Ga vacancy near the Al₂O₃/As-terminated In₀.₅Ga₀.₅As(001) interface, 5.4 Å into the In₀.₅Ga₀.₅As from interface 2, lower As-terminated (001) In₀.₅Ga₀.₅As surface against Al₂O₃, 4 As nearest neighbours by HSE06 (remark: one site in one model; a metastable level; the defect moves or rebonds away from this site; includes a wider rearrangement of the stack; this method missed its lab check) -> transition level above valence band of In0.5Ga0.5As (0/-1) 0.27 eV, transition level below conduction band of In0.5Ga0.5As (0/-1) 0.25 eV, transition level above valence band of amorphous Al2O3 (0/-1) 3.85 eV, transition level below conduction band of amorphous Al2O3 (0/-1) 1.58 eV